{"compound": "FeAsP", "space_group": "#31", "system": "at a temperature of 300 K", "method": "DFT-r2SCAN", "single-grain lattice thermal conductivity κl (a axis, 100 nm grain) [W/(m K)]": 30, "single-grain lattice thermal conductivity κl (b axis, 100 nm grain) [W/(m K)]": 18, "phonon thermal conductivity in the c direction inside one 100 nm grain [W/(m K)]": 23}
{"compound": "AuTe2S", "space_group": "P-1", "system": "at 300 K", "method": "r2SCAN+rVV10", "remark": "metallic, and in good metals electrons carry most of the heat; the lattice part leaves out scattering by electrons, so may be too high", "single-grain lattice thermal conductivity κl (a axis, 100 nm grain) [W/(m K)]": 1.4, "single-grain lattice thermal conductivity κl (b axis, 100 nm grain) [W/(m K)]": 0.84, "phonon thermal conductivity in the c direction inside one 100 nm grain [W/(m K)]": 0.49}
{"compound": "nickel chromate", "space_group": "#63", "system": "at a temperature of 300 K", "method": "r2SCAN+U", "single-grain lattice thermal conductivity κl (a axis, 100 nm grain) [W/(m K)]": 9.5, "single-grain lattice thermal conductivity κl (b axis, 100 nm grain) [W/(m K)]": 6.6, "phonon thermal conductivity in the c direction inside one 100 nm grain [W/(m K)]": 7.6}
{"compound": "ZnGaCrO4", "space_group": "#74", "system": "at a temperature of 300 K", "method": "r2SCAN+U", "single-grain lattice thermal conductivity κl (a axis, 100 nm grain) [W/(m K)]": 11, "single-grain lattice thermal conductivity κl (b axis, 100 nm grain) [W/(m K)]": 11, "phonon thermal conductivity in the c direction inside one 100 nm grain [W/(m K)]": 10}
{"compound": "calcium pyrovanadate", "space_group": "#12", "system": "at a temperature of 300 K", "method": "DFT-r2SCAN", "single-grain lattice thermal conductivity κl (a axis, 100 nm grain) [W/(m K)]": 3.4, "single-grain lattice thermal conductivity κl (b axis, 100 nm grain) [W/(m K)]": 2.6, "phonon thermal conductivity in the c direction inside one 100 nm grain [W/(m K)]": 2.9}
{"compound": "Ba2V3O9", "space_group": "#4", "system": "at a temperature of 300 K", "method": "r2SCAN+U", "single-grain lattice thermal conductivity κl (a axis, 100 nm grain) [W/(m K)]": 0.63, "single-grain lattice thermal conductivity κl (b axis, 100 nm grain) [W/(m K)]": 1.0, "phonon thermal conductivity in the c direction inside one 100 nm grain [W/(m K)]": 0.77}
{"compound": "ZnCoTi(PO4)3", "space_group": "#161", "system": "at a temperature of 300 K", "method": "r2SCAN+U", "single-grain lattice thermal conductivity κl (a axis, 100 nm grain) [W/(m K)]": 1.7, "single-grain lattice thermal conductivity κl (b axis, 100 nm grain) [W/(m K)]": 1.7, "phonon thermal conductivity in the c direction inside one 100 nm grain [W/(m K)]": 1.5}
{"compound": "Cu3PtO6", "space_group": "#146", "system": "at a temperature of 600 K", "method": "DFT-r2SCAN", "single-grain lattice thermal conductivity κl (a axis, 100 nm grain) [W/(m K)]": 3.5, "single-grain lattice thermal conductivity κl (b axis, 100 nm grain) [W/(m K)]": 3.5, "phonon thermal conductivity in the c direction inside one 100 nm grain [W/(m K)]": 3.4}
{"compound": "NiTi3V2(PO4)6", "space_group": "#146", "system": "at a temperature of 300 K", "method": "r2SCAN+U", "single-grain lattice thermal conductivity κl (a axis, 100 nm grain) [W/(m K)]": 2.8, "single-grain lattice thermal conductivity κl (b axis, 100 nm grain) [W/(m K)]": 2.8, "phonon thermal conductivity in the c direction inside one 100 nm grain [W/(m K)]": 2.7}
{"compound": "NaNdO2", "space_group": "I41/amd", "system": "at 600 K", "method": "DFT-r2SCAN", "single-grain lattice thermal conductivity κl (a axis, 100 nm grain) [W/(m K)]": 2.0, "single-grain lattice thermal conductivity κl (b axis, 100 nm grain) [W/(m K)]": 2.0, "phonon thermal conductivity in the c direction inside one 100 nm grain [W/(m K)]": 2.1}
{"compound": "LuCuO3", "space_group": "#62", "system": "at a temperature of 600 K", "method": "DFT-r2SCAN", "single-grain lattice thermal conductivity κl (a axis, 100 nm grain) [W/(m K)]": 2.0, "single-grain lattice thermal conductivity κl (b axis, 100 nm grain) [W/(m K)]": 4.4, "phonon thermal conductivity in the c direction inside one 100 nm grain [W/(m K)]": 2.5}
{"compound": "Ba3Fe2O6", "space_group": "I4/mmm", "system": "at 300 K", "method": "r2SCAN+U", "single-grain lattice thermal conductivity κl (a axis, 100 nm grain) [W/(m K)]": 4.2, "single-grain lattice thermal conductivity κl (b axis, 100 nm grain) [W/(m K)]": 4.2, "phonon thermal conductivity in the c direction inside one 100 nm grain [W/(m K)]": 2.1}
{"compound": "Ba2HfSe2S2", "space_group": "#139", "system": "at a temperature of 300 K", "method": "r2SCAN+rVV10", "single-grain lattice thermal conductivity κl (a axis, 100 nm grain) [W/(m K)]": 2.2, "single-grain lattice thermal conductivity κl (b axis, 100 nm grain) [W/(m K)]": 2.2, "phonon thermal conductivity in the c direction inside one 100 nm grain [W/(m K)]": 0.92}
{"compound": "NaFe(SeO4)2", "space_group": "#12", "system": "at a temperature of 300 K", "method": "r2SCAN+U", "single-grain lattice thermal conductivity κl (a axis, 100 nm grain) [W/(m K)]": 1.5, "single-grain lattice thermal conductivity κl (b axis, 100 nm grain) [W/(m K)]": 2.6, "phonon thermal conductivity in the c direction inside one 100 nm grain [W/(m K)]": 1.1}
{"compound": "BaGdAgS3", "space_group": "#63", "system": "at a temperature of 300 K", "method": "r2SCAN+rVV10", "single-grain lattice thermal conductivity κl (a axis, 100 nm grain) [W/(m K)]": 2.3, "single-grain lattice thermal conductivity κl (b axis, 100 nm grain) [W/(m K)]": 1.0, "phonon thermal conductivity in the c direction inside one 100 nm grain [W/(m K)]": 1.4}
{"compound": "Mg7SiN6", "space_group": "#72", "system": "at a temperature of 300 K", "method": "DFT-r2SCAN", "single-grain lattice thermal conductivity κl (a axis, 100 nm grain) [W/(m K)]": 5.8, "single-grain lattice thermal conductivity κl (b axis, 100 nm grain) [W/(m K)]": 5.7, "phonon thermal conductivity in the c direction inside one 100 nm grain [W/(m K)]": 4.9}
{"compound": "ZnMnO3", "space_group": "R-3", "system": "at 600 K", "method": "r2SCAN+U", "single-grain lattice thermal conductivity κl (a axis, 100 nm grain) [W/(m K)]": 4.2, "single-grain lattice thermal conductivity κl (b axis, 100 nm grain) [W/(m K)]": 4.2, "phonon thermal conductivity in the c direction inside one 100 nm grain [W/(m K)]": 2.7}
{"compound": "La2Cl5", "space_group": "#11", "system": "at a temperature of 300 K", "method": "r2SCAN+rVV10", "single-grain lattice thermal conductivity κl (a axis, 100 nm grain) [W/(m K)]": 1.2, "single-grain lattice thermal conductivity κl (b axis, 100 nm grain) [W/(m K)]": 2.7, "phonon thermal conductivity in the c direction inside one 100 nm grain [W/(m K)]": 1.5}
{"compound": "TiOF2", "space_group": "C2221", "system": "at 300 K", "method": "r2SCAN+rVV10", "single-grain lattice thermal conductivity κl (a axis, 100 nm grain) [W/(m K)]": 3.8, "single-grain lattice thermal conductivity κl (b axis, 100 nm grain) [W/(m K)]": 2.0, "phonon thermal conductivity in the c direction inside one 100 nm grain [W/(m K)]": 5.4}
{"compound": "PbSb2O6-type SrSb2O6", "space_group": "P-31m", "system": "at 300 K", "method": "DFT-r2SCAN", "single-grain lattice thermal conductivity κl (a axis, 100 nm grain) [W/(m K)]": 8.7, "single-grain lattice thermal conductivity κl (b axis, 100 nm grain) [W/(m K)]": 8.7, "phonon thermal conductivity in the c direction inside one 100 nm grain [W/(m K)]": 3.3}
{"compound": "Cs2SnAs2O6", "space_group": "#164", "system": "at a temperature of 300 K", "method": "DFT-r2SCAN", "single-grain lattice thermal conductivity κl (a axis, 100 nm grain) [W/(m K)]": 2.6, "single-grain lattice thermal conductivity κl (b axis, 100 nm grain) [W/(m K)]": 2.6, "phonon thermal conductivity in the c direction inside one 100 nm grain [W/(m K)]": 0.51}
{"compound": "Ba2CaAl2As4", "space_group": "#12", "system": "at a temperature of 600 K", "method": "r2SCAN+rVV10", "single-grain lattice thermal conductivity κl (a axis, 100 nm grain) [W/(m K)]": 0.84, "single-grain lattice thermal conductivity κl (b axis, 100 nm grain) [W/(m K)]": 1.8, "phonon thermal conductivity in the c direction inside one 100 nm grain [W/(m K)]": 0.75}
{"compound": "ordered Cs0.5K0.5YbP", "space_group": "#99", "system": "at a temperature of 300 K", "method": "r2SCAN+rVV10", "single-grain lattice thermal conductivity κl (a axis, 100 nm grain) [W/(m K)]": 0.93, "single-grain lattice thermal conductivity κl (b axis, 100 nm grain) [W/(m K)]": 0.93, "phonon thermal conductivity in the c direction inside one 100 nm grain [W/(m K)]": 0.39}
{"compound": "InGeNbO6", "space_group": "P42nm", "system": "at 300 K", "method": "DFT-r2SCAN", "single-grain lattice thermal conductivity κl (a axis, 100 nm grain) [W/(m K)]": 7.4, "single-grain lattice thermal conductivity κl (b axis, 100 nm grain) [W/(m K)]": 7.4, "phonon thermal conductivity in the c direction inside one 100 nm grain [W/(m K)]": 6.5}
{"compound": "Mn2PS6", "space_group": "P-31m", "system": "at 600 K", "method": "r2SCAN+rVV10", "single-grain lattice thermal conductivity κl (a axis, 100 nm grain) [W/(m K)]": 16, "single-grain lattice thermal conductivity κl (b axis, 100 nm grain) [W/(m K)]": 16, "phonon thermal conductivity in the c direction inside one 100 nm grain [W/(m K)]": 0.74}
{"compound": "Mg3MoN3", "space_group": "Cmcm", "system": "at 600 K", "method": "DFT-r2SCAN", "single-grain lattice thermal conductivity κl (a axis, 100 nm grain) [W/(m K)]": 3.6, "single-grain lattice thermal conductivity κl (b axis, 100 nm grain) [W/(m K)]": 2.9, "phonon thermal conductivity in the c direction inside one 100 nm grain [W/(m K)]": 3.5}
{"compound": "MgMnInO4", "space_group": "#91", "system": "at a temperature of 600 K", "method": "r2SCAN+U", "single-grain lattice thermal conductivity κl (a axis, 100 nm grain) [W/(m K)]": 5.2, "single-grain lattice thermal conductivity κl (b axis, 100 nm grain) [W/(m K)]": 5.2, "phonon thermal conductivity in the c direction inside one 100 nm grain [W/(m K)]": 3.8}
{"compound": "BaGa4Sb2O12", "space_group": "#87", "system": "at a temperature of 600 K", "method": "DFT-r2SCAN", "single-grain lattice thermal conductivity κl (a axis, 100 nm grain) [W/(m K)]": 2.1, "single-grain lattice thermal conductivity κl (b axis, 100 nm grain) [W/(m K)]": 2.1, "phonon thermal conductivity in the c direction inside one 100 nm grain [W/(m K)]": 3.4}
{"compound": "Sr4SbAsO", "space_group": "#107", "system": "at a temperature of 600 K", "method": "r2SCAN+rVV10", "single-grain lattice thermal conductivity κl (a axis, 100 nm grain) [W/(m K)]": 0.99, "single-grain lattice thermal conductivity κl (b axis, 100 nm grain) [W/(m K)]": 0.99, "phonon thermal conductivity in the c direction inside one 100 nm grain [W/(m K)]": 0.63}
{"compound": "LaAl(BO3)2", "space_group": "#148", "system": "at a temperature of 600 K", "method": "DFT-r2SCAN", "single-grain lattice thermal conductivity κl (a axis, 100 nm grain) [W/(m K)]": 3.2, "single-grain lattice thermal conductivity κl (b axis, 100 nm grain) [W/(m K)]": 3.2, "phonon thermal conductivity in the c direction inside one 100 nm grain [W/(m K)]": 1.7}
{"compound": "Na2PdF4", "space_group": "P21/c", "system": "at 300 K", "method": "DFT-r2SCAN", "single-grain lattice thermal conductivity κl (a axis, 100 nm grain) [W/(m K)]": 1.7, "single-grain lattice thermal conductivity κl (b axis, 100 nm grain) [W/(m K)]": 2.8, "phonon thermal conductivity in the c direction inside one 100 nm grain [W/(m K)]": 1.5}
{"compound": "MnSnTeO6", "space_group": "#163", "system": "at a temperature of 600 K", "method": "r2SCAN+U", "single-grain lattice thermal conductivity κl (a axis, 100 nm grain) [W/(m K)]": 3.5, "single-grain lattice thermal conductivity κl (b axis, 100 nm grain) [W/(m K)]": 3.5, "phonon thermal conductivity in the c direction inside one 100 nm grain [W/(m K)]": 2.0}